titanium sulfide TiS2 [P-3m1], +1.2% biaxial strain in the (0001) plane by LDA (VWN) → mean Fermi velocity ⟨v_F⟩ 3.281 10⁵ m/s